aqueous [Hf(C₃H₂O₄)₂(H₂O)₃] complex, pentagonal bipyramidal, singlet, ligand bound by 4 carboxyl O; ligand, in any protonation state: malonate by ωB97M-V/SMD//B3LYP-D4 with 12 explicit outer waters => total IAO charge on the outer water molecules 0.24 e
aqueous [FeCl(OH)(H₂O)₄] complex, octahedral coordination, spin multiplicity 5 by ωB97M-V/SMD//B3LYP-D4 with 12 explicit outer waters => total IAO charge on the outer water molecules 0.00 e